Computed values

Within ωB97X-D3(BJ), the transition state of the gas-phase ligand exchange Ir(EtCp)(CO)2 + AlCl3 → IrCl(CO)2 + Al(EtCp)Cl2 (2-step reaction in the singlet state, step 2) is found to have a d(Ir–C) for the bond broken by the reaction of 2.56 Å, a MBO of the Ir–C bond that breaks in the reaction of 0.37, a d(Al–Cl) for the bond broken by the reaction of 2.23 Å, a MBO of the Al–Cl bond that breaks in the reaction of 0.80, an Ir-Cl bond distance (bond that forms during the reaction) of 2.45 Å and a Mayer bond order (MBO) of the Ir–Cl bond created during the reaction of 0.40.
Within ωB97X-D3(BJ), the product complex of the gas-phase protolysis Ir(MeCp)(chd) + HBr → Ir(chd)Br + MeCpH (singlet; MeCpH: 1-methylcyclopentadiene, chd: 1,3-cyclohexadiene) is found to have a d(Ir–C) for the bond broken by the reaction of 2.14 Å, a MBO of the Ir–C bond that breaks in the reaction of 2.19, a d(H–Br) for the bond broken by the reaction of 2.63 Å, a MBO of the H–Br bond that breaks in the reaction of 0.00, an Ir-Br bond distance (bond that forms during the reaction) of 2.51 Å and a Mayer bond order (MBO) of the Ir–Br bond created during the reaction of 0.72.
Within ωB97X-D3(BJ), the transition state of the gas-phase ligand exchange Ir(EtCp)(cod) + AlH3 → IrH(cod) + AlH2(EtCp) (singlet path, step 1 of 2; cod: 1,5-cyclooctadiene) is found to have a d(Ir–C) for the bond broken by the reaction of 2.17 Å, a MBO of the Ir–C bond that breaks in the reaction of 1.59, a d(Al–H) for the bond broken by the reaction of 1.60 Å, a MBO of the Al–H bond that breaks in the reaction of 0.80, an Ir-H bond distance (bond that forms during the reaction) of 2.32 Å and a Mayer bond order (MBO) of the Ir–H bond created during the reaction of 0.14.
the transition state of the gas-phase protolysis Ir(cod)Cp + CH3OH → Ir(CH3O)(cod) + CpH (singlet path; cod: 1,5-cyclooctadiene) was studied in ωB97X-D3(BJ), where its length of the breaking Ir–C bond equals 2.30 Å, its Mayer bond order of the breaking Ir–C bond equals 0.80, its length of the breaking H–O bond equals 1.34 Å, its Mayer bond order of the breaking H–O bond equals 0.28, its r(Ir–O) for the bond being formed equals 2.04 Å and its BO_Mayer(Ir–O) of the forming bond equals 0.46.